Calculated properties

With r2SCAN+rVV10, we obtain for an O atom (in a molecule with no bond to the surface; bonded to H and C; accepting an H bond from O, donating an H bond to O) of intact adsorbed EtOH on non-crystalline SiO₂ carrying 4.1 OH per nm² of surface (coverage 0.69 per nm²) (remark: one small patch, and a learned potential made the glass; the surface is metastable, as it has a lower form) an O–H bond length of 0.97 Å, an O–C bond length of 1.44 Å, a r(H···A) as hydrogen-bond acceptor from O–H of 1.59 Å, a H···O distance of the donated hydrogen bond of 1.90 Å and a z coordinate relative to the highest non-hydrogen atom of the slab without adsorbate of -0.8 Å.